DFT results

## ZrRuAl2 [P4/mmm, no. 123]
r2SCAN results
absorptive part of the interband relative permittivity at 3 eV: 13
absorptive part of the interband relative permittivity at 5 eV: 6.5

## V4GaSiC2 [P-6m2, no. 187]
r2SCAN results
real permittivity ε′ at 633 nm: 2.7
absorptive part ε_2 of the complex permittivity for 633 nm light: 18

## CaLa2O2 [I4/mmm]
r2SCAN+rVV10 results
partial DOS of Ca 3d states at E_F per eV and Ca atom: 0.76
partial DOS of La 5d states at E_F per eV and La atom: 0.40
partial DOS of La 4f states at E_F per eV and La atom: 0.065
partial DOS of O 2p states at E_F per eV and O atom: 0.034

## CrVMoO6 [P42nm, no. 102]
r2SCAN+U results
mean atoms-in-molecules (AIM) basin volume for Cr: 7.6 Å³
mean atoms-in-molecules (AIM) basin volume for V: 6.9 Å³
mean atoms-in-molecules (AIM) basin volume for Mo: 9.3 Å³
mean atoms-in-molecules (AIM) basin volume for O: 11.5 Å³

## Pb2NiPuO8 [Cmmm]
r2SCAN+U results
mean atoms-in-molecules (AIM) basin volume for Pb: 13.9 Å³
mean atoms-in-molecules (AIM) basin volume for Ni: 9.6 Å³
mean atoms-in-molecules (AIM) basin volume for Pu: 13.9 Å³
mean atoms-in-molecules (AIM) basin volume for O: 13.8 Å³

## K2CeHgS4 [P2/m, no. 10]
r2SCAN+rVV10 results
conduction-band density-of-states effective mass: 31 m_0
N_C (300 K): 4.2e+21 cm⁻³
ΔE to next CB: 0.00 eV
m_h: 1.3 m_0
m_dh*: 2.4 m_0
N_v at 300 K: 9.3e+19 cm⁻³

## CsCdVO4 [P21]
r2SCAN results
convex hull distance ΔE_hull: 0.0 meV per atom
cohesive energy: 4.73 eV per atom
mass density: 4.37 g/cc

## Ag2MnAlTe4 [I-4, no. 82]
r2SCAN+rVV10 results
logarithmic volume derivative of the magnetic moment: 0.50
bulk modulus under hydrostatic loading: 47.5 GPa

## Rh5Ir2Pt5 [C2/m]
r2SCAN results
shortest Rh–Pt bond length: 2.70 Å
shortest Rh–Ir bond length: 2.71 Å
NN Pt–Pt separation: 2.73 Å

## Ti3NTe [Cmcm, no. 63]
r2SCAN results
net spin moment μ_S from a spin-orbit calculation: 0.38 μB per formula unit

## ZnScInTe3 [Cmcm]
r2SCAN+rVV10 results
Zn 3d PDOS per atom integrated over occupied states: 10
VBM-referenced center of mass of the occupied Zn 3d partial DOS: -7.57 eV
Sc 3d PDOS per atom integrated over occupied states: 1.7
VBM-referenced center of mass of the occupied Sc 3d partial DOS: -2.55 eV
In 5s PDOS per atom integrated over occupied states: 1.9
VBM-referenced center of mass of the occupied In 5s partial DOS: -3.67 eV

## Gd6C2O3N [C2/m, no. 12]
r2SCAN results
V/N: 15.6 Å³ per atom

## Li2PaTi2S6 [C2/m, no. 12]
r2SCAN results
maximum local spin magnetic moment μ_spin within a sphere: 0.90 μB

## ScOF (scandium oxyfluoride) [Pbca, no. 61]
r2SCAN results
convex hull distance ΔE_hull: 27 meV per atom
cohesive energy: 6.63 eV per atom
mass density: 3.95 g/cc

## Tl2ThPuSe4 [P2/m]
r2SCAN+rVV10 results
Pu spin moment magnitude (with SOC): 5.00 μB

## K2IrH6 [Fm-3m, no. 225]
r2SCAN results
electron effective mass m*: 6.00 m_0